At the r2SCAN level, ZrAuIn2 in #123 shows a magnitude of C_Q(In) of 290 MHz and a highest In NQR frequency of 48.3 MHz.

At the r2SCAN level, Sr2Al2GeO7 in #4 shows a 46 component of the elastic stiffness tensor in Voigt notation of -0.2 GPa.